Calculations on the (100) surface of Ba4ZnO (space group Cmcm) with r²SCAN yield a surface energy of 0.29 J/m2.

Calculations on Y₂AlS(111) (space group Cmcm, #63) with r²SCAN yield a surface energy of 0.89 J/m2.

With r²SCAN, we obtain for the (110) surface of La3ZnN (space group Pm-3m) (remark: perhaps lowered by a distortion) a surface energy of 0.79 J/m2.

Calculations on Sr₄Zr₃O₁₀(010) (space group Fmm2, #42) with r²SCAN yield a surface energy of 0.90 J/m2.

With r²SCAN, we obtain for Ti₄NbIn₃(100) (space group I4/mmm, #139) a surface energy of 1.69 J/m2.

With r²SCAN, we obtain for Ba₈GaRh₇F₄₀(1̄21) (space group P1̄, #2) a surface energy of 0.54 J/m2.

Calculations on the (221) surface of SrPdSi (space group P213) with r²SCAN yield a surface energy of 1.13 J/m2.

Calculations on Ca₃₂Ti₇MoN₃₂(011) (space group P1, #1) with GGA-PBEsol yield a surface energy of 0.96 J/m2.

With r²SCAN, we obtain for MgCd₂Se₂S(010) (space group Cc, #9) a surface energy of 0.41 J/m2.

With r²SCAN, we obtain for the (010) surface of Ga2TeS2 (space group Cc) a surface energy of 0.44 J/m2.

With r2SCAN+rVV10, we obtain for the (001) surface of Sc4N (space group C2/c) a surface energy of 1.38 J/m2.

Calculations on the (11-21) surface of DyRhBi (space group P-62m) with r²SCAN yield a surface energy of 0.84 J/m2.

Calculations on TiTaTc₂(331) (space group Fm3̄m, #225) with r²SCAN yield a surface energy of 3.17 J/m2.

With r²SCAN, we obtain for HfIrCu(100) (space group Cmcm, #63) a surface energy of 2.22 J/m2.

Calculations on Tl₂Hg₃Te₄(101) (space group C2/c, #15) with r2SCAN+rVV10 yield a surface energy of 0.35 J/m2.

With r²SCAN, we obtain for the (0001) surface of NaGdSe2 (space group R-3m) a surface energy of 0.47 J/m2.

With r²SCAN, we obtain for the (001) surface of Zn2Sn2AsP3 (space group C2) a surface energy of 0.76 J/m2.

With r²SCAN, we obtain for AlSbO₃(101̄0) (space group R3m, #160) a surface energy of 0.92 J/m2.

Calculations on KTa₂S₄(010) (space group Imm2, #44) with r2SCAN+rVV10 yield a surface energy of 0.41 J/m2.

With r²SCAN, we obtain for MnSiB(101) (space group P2₁/m, #11) a surface energy of 2.25 J/m2.

With r2SCAN+rVV10, we obtain for ordered CdTe₀.₈Se₀.₂(101̄1) (space group P3m1, #156) (remark: perhaps lowered by a distortion) a surface energy of 0.40 J/m2.

Calculations on AgCuHgGeS₄(101) (space group I4̄, #82) with r2SCAN+rVV10 yield a surface energy of 0.53 J/m2.

Calculations on the (110) surface of V3GaO (space group Cmcm) with r²SCAN yield a surface energy of 1.84 J/m2.

Calculations on Ni3Sn-type Ti₃In(303̄1) with r²SCAN yield a surface energy of 1.86 J/m2.

Calculations on ZnIn₁₆Ge₇Te₃₂(100) (space group I4̄, #82) with r²SCAN (remark: perhaps lowered by a distortion) yield a surface energy of 0.25 J/m2.

With r2SCAN+rVV10, we obtain for KSbP₂Se₆(102̄) (space group P2₁, #4) a surface energy of 0.27 J/m2.

Calculations on the (21-30) surface of Y4SnN3 (space group P63/mmc) with r2SCAN+rVV10 (remark: perhaps lowered by a distortion) yield a surface energy of 1.63 J/m2.

With r²SCAN, we obtain for Gd₃Ni₆Sn₂(111) (space group Im3̄m, #229) (remark: perhaps lowered by a distortion) a surface energy of 1.27 J/m2.

Calculations on wurtzite beryllia(101̄0) with r²SCAN yield a surface energy of 1.57 J/m2.

Calculations on Cu₇HgIn₈Te₁₆(112) (space group I4̄, #82) with r²SCAN yield a surface energy of 0.31 J/m2.

With r2SCAN+rVV10, we obtain for the (0001) surface of ditantalum nitride (Ta₂N) (space group P3̄1m, #162) a surface energy of 3.17 J/m2.

With r²SCAN, we obtain for Ca₃In₂O₆(101) (space group Pbam, #55) a surface energy of 1.34 J/m2.